First-principles data

Formula & Method & Remark & Result & measured \\
\hline
Si0.125Ge0.875/Si0.53125Ge0.46875 on Si0.25Ge0.75(110) & HSE06 with spin–orbit coupling & - & electron barrier from the first layer into the second -0.189 eV; hole barrier from the first layer into the second 0.318 eV; calculated first layer's gap 0.826 eV; calculated second layer's gap 0.955 eV & - \\
AlGaP (12.5% Al)/AlGaP (43.75% Al) interface, strained to Al$_{0.4375}$Ga$_{0.5625}$P (001) & HSE06 with spin–orbit coupling & - & electron barrier from the first layer into the second -0.177 eV; hole barrier from the first layer into the second 0.189 eV; calculated first layer's gap 2.22 eV; calculated second layer's gap 2.23 eV & - \\
InP/GaAs interface, strained to In$_{0.25}$Ga$_{0.75}$As (001) & HSE06 with spin–orbit coupling & - & electron barrier from the first layer into the second 0.0284 eV; hole barrier from the first layer into the second -0.414 eV; calculated first layer's gap 1.41 eV; calculated second layer's gap 1.03 eV & the interface of InP with GaAs: conduction band offset 0.43 eV (in size) \\
ZnCdSe (56.25% Zn)/Zn$_{0.4375}$Cd$_{0.1875}$Mg$_{0.375}$Se interface, strained to Zn$_{0.625}$Cd$_{0.375}$Se (001) & HSE06 with spin–orbit coupling & - & electron barrier from the first layer into the second 0.346 eV; hole barrier from the first layer into the second 0.323 eV; calculated first layer's gap 1.80 eV; calculated second layer's gap 2.47 eV & - \\
ZnCdSe (18.75% Zn)/Cd$_{0.625}$Mg$_{0.375}$S$_{0.4375}$Se$_{0.5625}$ interface, strained to Zn$_{0.25}$Cd$_{0.75}$Se (001) & HSE06 with spin–orbit coupling & - & electron barrier from the first layer into the second 0.392 eV; hole barrier from the first layer into the second 0.405 eV; calculated first layer's gap 1.49 eV; calculated second layer's gap 2.29 eV & - \\
BaSnO3/SrZrO3 on PbHfO3(001) & a dielectric-dependent hybrid with spin–orbit coupling & this method failed a lab check: barrier for electrons & electron barrier from the first layer into the second 2.82 eV & - \\
Ge/In$_{0.1875}$Al$_{0.1875}$Ga$_{0.625}$As$_{0.75}$P$_{0.25}$ interface, strained to GaAs (110) & HSE06 with spin–orbit coupling & this method failed a lab check: barrier for electrons & electron barrier from the first layer into the second 0.164 eV & - \\
AlSb/Al0.3125Ga0.6875Sb on InAs(001) & HSE06 with spin–orbit coupling & - & electron barrier from the first layer into the second -0.109 eV; hole barrier from the first layer into the second -0.312 eV; calculated first layer's gap 1.42 eV; calculated second layer's gap 0.999 eV & - \\
InGaP (75% In)/InGaAs (56.25% In) interface, strained to InP (110) & HSE06 with spin–orbit coupling & - & electron barrier from the first layer into the second -0.268 eV; hole barrier from the first layer into the second -0.386 eV; calculated first layer's gap 1.26 eV; calculated second layer's gap 0.608 eV & - \\
In0.25Al0.4375Ga0.3125N/In0.1875Ga0.8125N on ZnO(0001) & HSE06 with spin–orbit coupling & - & electron barrier from the first layer into the second -0.336 eV & - \\
Al0.4375Ga0.5625As/AlAs on AlAs(001) & HSE06 with spin–orbit coupling & - & electron barrier from the first layer into the second -0.242 eV; hole barrier from the first layer into the second 0.342 eV; calculated first layer's gap 1.89 eV; calculated second layer's gap 1.99 eV & - \\
InGaN (18.75% In)/GaN interface, strained to In$_{0.1875}$Ga$_{0.8125}$N (10$\bar{1}$0) & HSE06 with spin–orbit coupling & - & electron barrier from the first layer into the second 0.385 eV; calculated first layer's gap 2.40 eV; calculated second layer's gap 2.86 eV & - \\